the gas-phase dissociative ionization e⁻ + SiMe3(dmp) → SiMe3 + dmp⁺ (rearranged) + 2 e⁻, dmp: 3-dimethylaminopropyl by PBE0-D3(BJ)//ωB97X-D3(BJ) (remark: not checked against measurements) => minimum energy thermochemically required for the reaction at 0 K 8.68 eV
MoS2 (4 ML, layer sequence AbA BcB AbA BcB), sites lettered from the bottom, anions in capitals, doped by two symmetric gates, carriers at 300 K, atoms held fixed by rev-vdW-DF2 with spin-orbit coupling (remark: not checked against measurements; rough if the carriers fill a light pocket) => height of the Fermi level above the top of the valence band at 3×10¹³ holes per square centimeter -83 meV, height of the Fermi level above the top of the valence band at 1×10¹³ holes per square centimeter -20 meV, height of the Fermi level above the top of the valence band at 0.3×10¹³ holes per square centimeter 23 meV, Fermi energy minus conduction-band-edge energy for a 2D electron concentration of 0.3×10¹³ cm⁻² -58 meV, Fermi energy minus conduction-band-edge energy for a 2D electron concentration of 1×10¹³ cm⁻² -24 meV, Fermi energy minus conduction-band-edge energy for a 2D electron concentration of 3×10¹³ cm⁻² 10 meV
a-Al2O3 slab with 7.2 surface OH per nm², reaction [C4H4N]* + MoO2Cl2 → Cl* + [C4H4N]MoO2Cl at a full inhibitor layer of pyrrole (bound by pyrrole + OH* → C4H4N* + H2O; 2.7 per nm²), less one molecule per cell,, 1.11 nm² cell by HSE06-D3(BJ)//r2SCAN+rVV10 (remark: not checked against measurements; one patch of a glass that a learned potential made; the slab has a lower form) => ΔE, separated reactants → adsorbed products 0.08 eV, reaction energy including product desorption, relative to the separated reactants 0.44 eV
clean Mo(110), Si atom (in SiH; bonded to H, and to 4 Mo of the surface) of reacted SiH4 (split into SiH (on Mo) and 3 × H (on Mo)), coverage 0.89 per nm² by RPBE ΔSCF on r2SCAN+rVV10 geometries (remark: its lab check passed, but had no case like this; other products may be lower) => Fermi-referenced Si 2p3/2 XPS binding energy calibrated to a single measured peak 98.99 eV
coherently strained Os on Mo(100) by r2SCAN+rVV10 (remark: this method missed its lab check on wetting; the slab's magnetism may be an artefact) => formation energy per atom of monolayer 1 relative to the unstrained bulk metal (negative = wetting) 0.04 eV, formation energy per atom of monolayer 2 relative to the unstrained bulk metal 1.19 eV, formation energy per atom of monolayer 3 relative to the unstrained bulk metal 0.86 eV, formation energy of the first monolayer per unit area, from the bulk metal and the bare substrate 0.07 J/m², binding energy per atom of the first monolayer relative to free atoms (positive = bound) 8.52 eV, energy cost per atom of placing the first monolayer in the second layer, with the substrate's top layer above it 0.40 eV
pair of neutral Si and Mo atoms in vacuum, lowest electronic state found, relative to the separate atoms by scalar-relativistic CCSD(T) (remark: not checked against measurements) => pair interaction energy at an interatomic distance of 0.25 Å 6587.0 eV, pair interaction energy at an interatomic distance of 0.3 Å 4302.6 eV, pair interaction energy at an interatomic distance of 0.35 Å 2976.5 eV, pair interaction energy at an interatomic distance of 0.4 Å 2146.5 eV, pair interaction energy at an interatomic distance of 0.45 Å 1553.2 eV, pair interaction energy at an interatomic distance of 0.5 Å 1129.0 eV
the reaction SiF2N(CH3)2* → SiFN(CH3)2* + F* on Si-terminated NbSi2(10-12) by r2SCAN+rVV10//rev-vdW-DF2 (remark: the same calculation in rev-vdW-DF2 missed its lab check) => Ea from the adsorbed reactant 1.23 eV
a stack of monoclinic HfO2(010) between Mo(110) electrodes by HSE06 hybrid DFT (remark: one small model of the interface) => number of electrons gained by the electrode per unit interface area from Bader analysis -1.84 per nm²
the Σ5 (310)[001] symmetric tilt grain boundary in CsCl-type RhAl by r2SCAN meta-GGA (remark: not checked against measurements) => separation energy 3.50 J/m²
antipolar orthorhombic (Pbca) ZrO2 co-doped with 6.25 cat.% In and 6.25 cat.% Nb, stress-free, one quasi-random Zr28In2Nb2O64 cell by r2SCAN+rVV10 => average effective coordination number of O 3.4, average first-shell bond length of O 2.141 angstrom
amorphous In-Ga mixed oxide with a molar In-to-Ga ratio of 3:1, O atom (neighbours Ga at 1.79 Å (which has 4 O), In at 2.08 Å (5 O), In at 2.12 Å (6 O)), defect-free, quenched sample 2, 1 eV broadening, energy scale calibrated to ZnO's measured peak by r2SCAN with half a core hole (remark: such values missed their lab check; a learned potential made the glass) => onset energy of the oxygen K-edge NEXAFS spectrum at the 0.25 Mb level 532.10 eV, centre of gravity of the oxygen K-edge X-ray absorption spectrum over 528–548 eV 538.91 eV, photon energy of the 1st of 2 absorption maxima at the oxygen K edge 534.2 eV, hν at the 2nd of 2 O K-edge absorption maxima 537.4 eV
pristine p(2×2)-reconstructed Si(100) with buckled dimers, Cl atom (bonded to Si of the surface; one of 2 alike) of intact adsorbed InCl3, coverage 0.85 per nm² by r2SCAN+rVV10 (remark: partly dissociated, with a bond stretched by over 18%; at best metastable, as a reacted form is lower) => Cl–Si bond length to the surface 2.14 angstrom, height along the surface normal, measured from the adsorbate-free slab's topmost heavy atom 1.5 angstrom
bare W(110), Mo(CO)6 adsorbed on a full inhibitor layer of trichloro(propyl)silane (bound by Si(nPr)Cl3 → SiC3H7* + 3 Cl*; 1.3 per nm²), 1.48 nm² cell, gas at 10 Pa by transition-state theory on rev-vdW-DF2//r2SCAN+rVV10 (remark: not checked against measurements; the adsorbed molecule has taken so much charge that it has all but reacted; the inhibitors move aside, over an unknown barrier; with estimated vibrations) => log10 of the fractional coverage of physisorbed or chemisorbed intact molecules in equilibrium with the gas at 250 °C, not counting reactions 0.0
w-AlN(0001) capacitor (Pd(111) electrodes, shorted, V = 0), 8 cation planes thick, fcc Pd strained to fit the film, abrupt single-domain model by PBEsol with a finer k-mesh on r2SCAN+rVV10 geometries (remark: the same calculation in HSE06 missed its lab check) => EC − EF at the interface that the polarisation points away from 3.10 eV, electron Schottky barrier height with polarization pointing toward the interface 2.76 eV, φBp at the interface where P points from the electrode into the film 1.11 eV, φBp at the interface where P points from the film into the electrode 1.45 eV
aqueous half-reaction [MoO2F2(H2O)2] + e⁻ ⇌ [MoOF2(OH)2]⁻ + H2O by LC-ωPBE-D3(BJ)/SMD//B3LYP-D4 with no outer waters and a literature proton hydration energy (remark: the same calculation in ωB97M-V/SMD missed its lab check; the method's mean absolute error on like measurements is 0.44 V) => standard potential E° vs. SHE 0.30 V
iPr-dad adsorbed on Ni-terminated δ-Ni2Si(100) (axes b < a < c), iPr-dad: 1,4-diisopropyl-1,4-diazabutadiene by rev-vdW-DF2 (remark: this method missed its lab check on binding energies) => adsorption free energy in the harmonic approximation at 200 °C and 10 Pa -1.11 eV, adsorption free energy in the harmonic approximation at 300 °C and 10 Pa -0.78 eV, adsorption free energy in the harmonic approximation at 400 °C and 10 Pa -0.46 eV
gaseous SnH2(PMe3), name: dihydrido(trimethylphosphine)tin by ωB97X-D3(BJ) => Hirshfeld charge on Sn -0.05 e, Hirshfeld atomic charge of each terminal H bound to the Sn centre -0.15 e, Hirshfeld charge on the trimethylphosphine ligand 0.35 e
gaseous Co(C2Me2)(CO)(NO)⁻, doublet, anion of: (2-butyne)(carbonyl)(nitrosyl)cobalt by ωB97X-D3(BJ) => shortest centre–ligand Co–C bond distance 1.765 angstrom, maximum centre-to-ligand Co–C distance 1.886 angstrom, d(Co–N) 1.820 angstrom, C-Co-C2Me2 angle 125 degrees, C–Co–N angle 109 °, C2Me2-Co-N angle 126 degrees
an α-In2Se3-type monolayer of Ga2Se3, at -4% biaxial strain, uniform polarization reversal at fixed lattice by HSE06 on r2SCAN+rVV10 geometries (remark: not checked against measurements; not at this method's own saddle) => switching barrier 111.62 meV per 5-atom cell
free-standing ZrO2 slab (parent phase: tetragonal P42/nmc, orientation: (100), cation layers: 8), indexed on a 3.6 × 3.6 × 5.2 Å cell, with 1 × (O replaced by NH) on each face per 37 Å² cell by one-shot HSE06 on r2SCAN+rVV10 orbitals and geometries (remark: not checked against measurements; it may have no barrier to the lower form; sensitive to the arrangement of H; only metastable; the k-mesh can miss a band edge) => electron affinity E_vac − EC (bulk EC, avg. of both faces) 1.48 eV
C2H6* on Si-terminated NiSi2(111) by rev-vdW-DF2 (remark: this method missed its lab check on binding energies) => adsorption free energy in the harmonic approximation at 200 °C and 10 Pa 0.75 eV, adsorption free energy in the harmonic approximation at 300 °C and 10 Pa 0.93 eV, adsorption free energy in the harmonic approximation at 400 °C and 10 Pa 1.11 eV
Si:Al (Fd-3m, [Al] = 3.9×10²⁰ cm⁻³, 0.781% of Si sites), periodic array of neutral dopants, at the undoped r2SCAN lattice by r2SCAN meta-GGA (remark: the same calculation in HSE06 missed its lab check) => spin-orbit correction to the optical mass of the rigid-band host at equal hole concentration 3 %
reaction SiH2(OH)-SiF3 + HF2⁻ (Si-Si cleavage, aqueous, Si cluster model), 3 further explicit waters, etchant at 1 mol/L, associative path by ωB97M-V/SMD//B3LYP-D4 (remark: this method missed its lab check) => gas-phase electronic contribution to ΔG‡ at 25 °C -120.9 kJ/mol, continuum solvation correction ΔΔG_solv to the free-energy barrier at 25 °C 83.4 kJ/mol, vibrational zero-point term in the activation Gibbs energy at T = 25 °C 7.7 kJ/mol, thermal contribution to the activation enthalpy (excluding zero-point energy) at 25 °C 0.2 kJ/mol, entropic barrier −TΔS‡ at 25 °C 51.7 kJ/mol
gaseous ReBr⁺, sextet, cation of: rhenium monobromide by ωB97X-D3(BJ) => d(Re–Br) 2.304 angstrom
tetragonal P4mm PbTiO3(001) ferroelectric capacitor with Pt(001) electrodes under short-circuit boundary conditions, 17 cation planes thick, ending in TiO2, fcc Pt strained to fit the film, abrupt single-domain model, planes counted from the interface that the polarization points away from by r2SCAN+rVV10 (remark: not checked against measurements) => polar cation–anion offset (out of plane, cation plane no. 13) 0.32 angstrom, polar cation–anion offset (out of plane, cation plane no. 14) 0.42 angstrom, polar cation–anion offset (out of plane, cation plane no. 15) 0.32 angstrom, polar cation–anion offset (out of plane, cation plane no. 16) 0.38 angstrom, polar cation–anion offset (out of plane, cation plane no. 17) 0.40 angstrom
gas-phase EI fragmentation VO(OH)3 + e⁻ → [V(OH)3]⁺ + O + 2e⁻ by B2GP-PLYP-D3(BJ)//ωB97X-D3(BJ) (remark: not checked against measurements) => minimum energy thermochemically required for the reaction at 0 K 14.17 eV
monolayer penta-PdS2 (free-standing) containing Rh_Pd by r2SCAN+rVV10 => stable defect charge q (EF = midgap) 0.00 e
monoclinic HfO2 in P21/c, interstitial copper atom (Cu_i), charge 0, spin 1/2, about C1 symmetry, nucleus: Hf with 7 O at 2.04 to 2.29 Å, 4.29 Å from the atom with the most spin by DD-PBE0 on HSE06 geometries (remark: hardly checked against measurements for such a metal; this charge is never the stable one; the orbital term is left out, and may be large; the isotropic part lacks core polarization) => ¹⁷⁷Hf isotropic hyperfine parameter a_iso 42.9 MHz, ¹⁷⁷Hf dipolar HFC A_dip (A∥ = A_iso + 2A_dip) 1.24 MHz
gaseous W(tBu)Cl5, name: (tert-butyl)pentachlorotungsten by r2SCAN-D4//ωB97X-D3(BJ) (remark: not checked against measurements) => IP_vert 9.00 eV, adiabatic ionization potential with rearrangement of the cation 6.83 eV, VEA 3.11 eV, adiabatic electron affinity 3.46 eV, VDE of the anion 3.56 eV
methylated amorphous SiO2 (a model of SiOCH), with 2.8 Si-CH3 and 1.4 OH per nm², reaction O-H* + Ru(chd)(CO)3 → O-Ru(CO)3(chd·H)* (Ru(chd)(CO)3 = tricarbonyl(1,3-cyclohexadiene)ruthenium) at a full inhibitor layer of (dimethylamino)trimethylsilane (bound by SiMe3(NMe2) + H* → SiC3H9* + C2H7N; 0.7 per nm²), 1.45 nm² cell, gas at 10 Pa by transition-state theory on optB88-vdW//r2SCAN+rVV10 (remark: not checked against measurements; from a constrained structure, not a true saddle; one patch of a glass that a learned potential made; the final products' energy is unknown; the slab may have a lower form; with estimated vibrations) => base-10 logarithm of the per-site net rate in s⁻¹ at 150 °C, assuming no competing reactions -40.3, base-10 logarithm of the per-site net rate in s⁻¹ at 250 °C, assuming no competing reactions -33.1, base-10 logarithm of the per-site net rate in s⁻¹ at 350 °C, assuming no competing reactions -28.2
amorphous WO3 with 4.1 OH per nm² (a model of tungsten's native oxide), reaction O-H* + Ru(tmm)(CO)3 → O-Ru(CO)3(tmm·H)* (Ru(tmm)(CO)3 = tricarbonyl(trimethylenemethane)ruthenium) at a full inhibitor layer of acetic acid (bound by AcOH + OH* → C2H3O2* + H2O; 3.4 per nm²), less one molecule per cell,, 1.46 nm² cell by rev-vdW-DF2//r2SCAN+rVV10 (remark: not checked against measurements; one patch of a glass that a learned potential made) => ΔE, separated reactants → adsorbed products -0.50 eV
AlBrCl2 adsorbed on Al-terminated Al3Ta(110) by optB88-vdW//rev-vdW-DF2 (remark: the same calculation in rev-vdW-DF2 missed its lab check on binding energies) => adsorption free energy in the harmonic approximation at 200 °C and 10 Pa -1.02 eV, adsorption free energy in the harmonic approximation at 300 °C and 10 Pa -0.75 eV, adsorption free energy in the harmonic approximation at 400 °C and 10 Pa -0.49 eV